| formula | case | functional | remark | result |
|---|---|---|---|---|
| amorphous Si3N4 film surface with NH2 and NH site densities of 4.3 and 4.3 nm⁻², respectively | reaction [C7H5O2]* + Ru(tmm)(CO)3 → [C7H5O2]Ru(tmm)(CO)2* + CO (Ru(tmm)(CO)3 = tricarbonyl(trimethylenemethane)ruthenium) at a full inhibitor layer of benzoic acid (bound by PhCOOH + NH2* → C7H5O2* + NH3; 4.3 per nm²), less one molecule per cell,, supercell area 1.16 nm², p_gas = 10 Pa | transition-state theory on optB88-vdW//r2SCAN+rVV10 | not checked against measurements; its edge-sharing tetrahedra may be unusually reactive; one patch of a glass that a learned potential made; the slab has a lower form; with estimated vibrations | log10 of the net rate per site in s⁻¹, ignoring competing reactions (150 °C) -13.6; log10 of the net rate per site in s⁻¹, ignoring competing reactions (250 °C) -11.1; log10 of the net rate per site in s⁻¹, ignoring competing reactions (350 °C) -9.3 |
| pristine W(110) | reaction C4H12NSi* + H2 → C4H13NSi + H* at a full inhibitor layer of bis(dimethylamino)dimethylsilane (bound by SiMe2(NMe2)2 → SiC4H12N* + C2H6N*; 1.3 per nm²), supercell area 1.48 nm², p_gas = 10 Pa | transition-state theory on rev-vdW-DF2//r2SCAN+rVV10 | r2SCAN+rVV10 missed its lab check on layers' densities and losses; the adsorbed product is no minimum; the loss may only thin the layer; the products lie above the transition state; the saddle covers only an earlier part of the step; the saddle may be that of another motion | log10 of the net rate per site in s⁻¹, ignoring competing reactions (150 °C) -9.6; log10 of the net rate per site in s⁻¹, ignoring competing reactions (250 °C) -4.2; log10 of the net rate per site in s⁻¹, ignoring competing reactions (350 °C) -1.9; log10 of the net rate per site in s⁻¹, ignoring competing reactions (450 °C) -0.4 |
| amorphous SiO2 surface bearing 4.1 OH groups per nm² | reaction [C2HN3]H* + RuO4 → [C2HN3]ORuO2(OH)* at a full inhibitor layer of 1,2,4-triazole (bound by triazole + OH* → C2H2N3* + H2O; 3.4 per nm²), supercell area 1.45 nm², p_gas = 10 Pa | transition-state theory on rev-vdW-DF2//r2SCAN+rVV10 | not checked against measurements; one patch of a glass that a learned potential made; the slab has a lower form; with estimated vibrations | log10 of the net rate per site in s⁻¹, ignoring competing reactions (150 °C) -7.9; log10 of the net rate per site in s⁻¹, ignoring competing reactions (250 °C) -6.3; log10 of the net rate per site in s⁻¹, ignoring competing reactions (350 °C) -5.3 |
| pristine Cu(111) | reaction [C4H9S]* + HfCp(NMe2)3 → NMe2* + [C4H9S]Hf(C5H5)(NMe2)2* (HfCp(NMe2)3 = (cyclopentadienyl)tris(dimethylamido)hafnium) at a full inhibitor layer of diethyl sulfide (bound by Et2S → C4H9S* + ½ H2; 2.7 per nm²), supercell area 1.48 nm², p_gas = 10 Pa | transition-state theory on rev-vdW-DF2//r2SCAN+rVV10 | not checked against measurements; an unconfirmed saddle; the product can fall back, so it assumes a further step that takes 1 s; with estimated vibrations | log10 of the net rate per site in s⁻¹, ignoring competing reactions (150 °C) -28.1; log10 of the net rate per site in s⁻¹, ignoring competing reactions (250 °C) -25.7; log10 of the net rate per site in s⁻¹, ignoring competing reactions (350 °C) -24.1 |
| amorphous Al2O3 surface bearing 7.2 OH groups per nm² | reaction O-H* + MoO2Cl2 → O-MoO2Cl* + HCl at a full inhibitor layer of pyrrole (bound by pyrrole + OH* → C4H4N* + H2O; 2.7 per nm²), less one molecule per cell,, supercell area 1.11 nm², p_gas = 10 Pa | transition-state theory on HSE06-D3(BJ)//r2SCAN+rVV10 | not checked against measurements; no saddle was found; one patch of a glass that a learned potential made; the products lie above the transition state; the slab has a lower form; with estimated vibrations | log10 of the net rate per site in s⁻¹, ignoring competing reactions (250 °C) 4.2; log10 of the net rate per site in s⁻¹, ignoring competing reactions (400 °C) 3.9; log10 of the net rate per site in s⁻¹, ignoring competing reactions (550 °C) 3.6 |
| amorphous HfO2 surface bearing 6.7 OH groups per nm² | reaction [C2F3O2]* + HfCl4 → Cl* + [C2F3O2]HfCl3* at a full inhibitor layer of CF3COOH (bound by CF3COOH + OH* → C2O2F3* + H2O; 4.2 per nm²), less one molecule per cell,, supercell area 1.19 nm², p_gas = 10 Pa | transition-state theory on r2SCAN+rVV10 | not checked against measurements; an unconfirmed saddle; one patch of a glass that a learned potential made; the product can fall back, so it assumes a further step that takes 1 s; with estimated vibrations | log10 of the net rate per site in s⁻¹, ignoring competing reactions (150 °C) -8.2; log10 of the net rate per site in s⁻¹, ignoring competing reactions (250 °C) -9.4; log10 of the net rate per site in s⁻¹, ignoring competing reactions (350 °C) -10.2 |
| clean TiN (100) facet | reaction RuO4 → RuO3* + O* at a full inhibitor layer of benzotriazole (bound by benzotriazole → C6H4N3* + ½ H2; 5.0 per nm²), supercell area 1.78 nm², p_gas = 10 Pa | transition-state theory on r2SCAN+rVV10 | not checked against measurements; from a constrained structure, not a true saddle; the adsorbed precursor is ionized, so this holds only at about one per cell; the final products' energy is unknown; the top may be a constrained point on the way into the layer; with estimated vibrations | log10 of the net rate per site in s⁻¹, ignoring competing reactions (150 °C) -24.9; log10 of the net rate per site in s⁻¹, ignoring competing reactions (250 °C) -20.0; log10 of the net rate per site in s⁻¹, ignoring competing reactions (350 °C) -16.7 |
| pristine Ru(0001) | reaction HfCp2Cl2 → C10H9Cl2Hf* + H* (by C-H scission; HfCp2Cl2 = dichlorobis(cyclopentadienyl)hafnium) at a full inhibitor layer of bis(dimethylamino)dimethylsilane (bound by SiMe2(NMe2)2 → SiC6H17N2* + ½ H2; 1.9 per nm²), supercell area 1.57 nm², p_gas = 10 Pa | transition-state theory on rev-vdW-DF2//r2SCAN+rVV10 | not checked against measurements; an unconfirmed saddle; assumes that the H is carried off; the inhibitors move aside, over an unknown barrier; with estimated vibrations | log10 of the net rate per site in s⁻¹, ignoring competing reactions (150 °C) -13.3; log10 of the net rate per site in s⁻¹, ignoring competing reactions (250 °C) -11.1; log10 of the net rate per site in s⁻¹, ignoring competing reactions (350 °C) -9.5 |
| m-ZrO2(-111) hydroxylated with 4.5 bridging OH nm⁻² | reaction Ru(chd)(CO)3 → Ru(chd)(CO)2* + CO (Ru(chd)(CO)3 = tricarbonyl(1,3-cyclohexadiene)ruthenium), supercell area 1.33 nm², p_gas = 10 Pa | transition-state theory on optB88-vdW//r2SCAN+rVV10 | r2SCAN+rVV10 missed its lab check on sticking probabilities | log10 of the net rate per site in s⁻¹, ignoring competing reactions (150 °C) -6.8; log10 of the net rate per site in s⁻¹, ignoring competing reactions (250 °C) -5.8; log10 of the net rate per site in s⁻¹, ignoring competing reactions (350 °C) -5.1; log10 of the net rate per site in s⁻¹, ignoring competing reactions (450 °C) -4.6 |
| Si0.5Ge0.5(100)-(2×1) with the dangling bond of each dimer atom saturated by one H | reaction Mo(CO)6 → Mo(CO)5* + CO, supercell area 1.22 nm², p_gas = 10 Pa | transition-state theory on ωB97M-V//r2SCAN+rVV10 | r2SCAN+rVV10 missed its lab check on sticking probabilities; one random arrangement of the alloy | log10 of the net rate per site in s⁻¹, ignoring competing reactions (150 °C) -9.8; log10 of the net rate per site in s⁻¹, ignoring competing reactions (250 °C) -7.7; log10 of the net rate per site in s⁻¹, ignoring competing reactions (350 °C) -6.3; log10 of the net rate per site in s⁻¹, ignoring competing reactions (450 °C) -5.3 |
| amorphous TiO2 surface bearing 4.1 OH groups per nm² | reaction O-H* + Hf(MeCp)2Me2 → O-Hf(MeCp)Me2* + MeCpH (Hf(MeCp)2Me2 = dimethylbis(methylcyclopentadienyl)hafnium), supercell area 1.46 nm², p_gas = 10 Pa | transition-state theory on HSE06-D3(BJ)//r2SCAN+rVV10 | r2SCAN+rVV10 missed its lab check on sticking probabilities; an upper limit; one patch of a glass that a learned potential made; with estimated vibrations | log10 of the net rate per site in s⁻¹, ignoring competing reactions (150 °C) -1.2; log10 of the net rate per site in s⁻¹, ignoring competing reactions (250 °C) 0.6; log10 of the net rate per site in s⁻¹, ignoring competing reactions (350 °C) 0.2; log10 of the net rate per site in s⁻¹, ignoring competing reactions (450 °C) -0.1 |